## HfZrO4 (space group P-4m2), electrons
HSE06+SOC results
(PF/τ)_max (300 K, abs(S) ≥ 100 μV/K): 4.8 ×10¹⁰ W/(m K² s)

## SmPd2Al3 intermetallic (space group P6/mmm, hexagonal)
r2SCAN results
intrinsic resistivity at 300 K: 15.0 μΩ-cm

## Y5P4S (space group I4/m, tetragonal)
r2SCAN results
resistivity at 300 K with current parallel to a: 16 μΩ-cm
ρc(300 K): 15 μΩ-cm

## Ba2Gd2Si4O13 (space group C2/c), at 600 K
r2SCAN results
3rd-order/2nd-order force ratio in percent for thermal displacements with classical statistics: 20
percent of heat-carrying phonon scattering due to four-phonon processes: 12
percentage of κ_lat carried by phonon coherences: 32

## phoenicochroite (Pb2CrO5)
r2SCAN results
average vibrational frequency of the lead atoms: 79 cm^-1
average vibrational frequency of the chromium atoms: 437 cm^-1
average vibrational frequency of the oxygen atoms: 389 cm^-1

## NaSr3Be3(BO3)3F4 (space group R3m, rhombohedral), evaluated at temperature T = 300 K
r2SCAN results
frequency at which the normalised accumulated lattice thermal conductivity reaches 50%: 57 cm^-1
frequency at which the normalised accumulated lattice thermal conductivity reaches 90%: 370 cm^-1

## TaNiTe5 (tantalum nickel telluride) (space group Cmcm, orthorhombic), p-type conduction
r2SCAN+SOC results
remark: The undoped crystal's own electrons and holes change the coefficient by 10 μV/K or more up to 10²¹ per cm³ at 300 K, up to 10²¹ at 600 K and up to 10²¹ at 900 K, and the second set's often at heavier doping and lower temperature too. Those values, of which some even have their sign reversed, hang on the overlap, and on giving electrons and holes the same relaxation time. r2SCAN can close a real gap. HSE06 gives these bands no gap
thermopower S with 1e+18 carriers/cm³ at 900 K: -4 μV K⁻¹
thermopower S with 1e+19 carriers/cm³ at 900 K: -4 μV K⁻¹
thermopower S with 1e+20 carriers/cm³ at 900 K: -4 μV K⁻¹
thermopower S with 1e+21 carriers/cm³ at 900 K: -2 μV K⁻¹

## Ba2CaWO6 (barium calcium tungsten oxide) (space group I4/m, tetragonal), p-type conduction
HSE06+SOC results
thermopower S with 1e+18 carriers/cm³ at 300 K: 780 μV K⁻¹
thermopower S with 1e+19 carriers/cm³ at 300 K: 582 μV K⁻¹
thermopower S with 1e+20 carriers/cm³ at 300 K: 384 μV K⁻¹
thermopower S with 1e+21 carriers/cm³ at 300 K: 188 μV K⁻¹

## BaSiF6 (space group R-3m, rhombohedral), conduction-band electrons
HSE06+SOC results
thermopower S with 1e+18 carriers/cm³ at 600 K: -493 μV K⁻¹
thermopower S with 1e+19 carriers/cm³ at 600 K: -297 μV K⁻¹
thermopower S with 1e+20 carriers/cm³ at 600 K: -123 μV K⁻¹

## Ba2BiIrO6 (barium bismuth iridium oxide) (space group Fm-3m, cubic)
r2SCAN results
remark: has imaginary modes; may be too low, without LO-TO splitting
largest phonon frequency in the Brillouin zone: 720 cm^-1

## anti-Ruddlesden-Popper Ba4Sb2O (space group I4/mmm)
r2SCAN+SOC results
remark: The undoped crystal's own electrons and holes change the coefficient by 10 μV/K or more up to 10¹⁸ per cm³ at 900 K, and the second set's often at heavier doping and lower temperature too. Those values hang on the gap, and on giving electrons and holes the same relaxation time. r2SCAN usually makes a gap too narrow. HSE06 gives these bands a gap of 0.95 eV
600 K conductivity-to-relaxation-time ratio (undoped): 0.0021 ×10¹⁸ per Ω m s
900 K conductivity-to-relaxation-time ratio (undoped): 0.043 ×10¹⁸ per Ω m s

## CsYHgSe3 (space group Cmcm), at 300 K
r2SCAN+rVV10 results
phonon thermal conductivity: 1.1 W m-1 K-1
lattice thermal conductivity κ_pure of isotopically pure material: 1.1 W m-1 K-1
phonon thermal conductivity for a grain size of 100 nm: 0.86 W m-1 K-1
lattice thermal diffusivity (D_lat): 0.82 mm²/s
CV/V: 1.30 MJ/(m³ K)
heat-capacity-weighted anharmonic linewidth-to-frequency ratio in percent: 3.1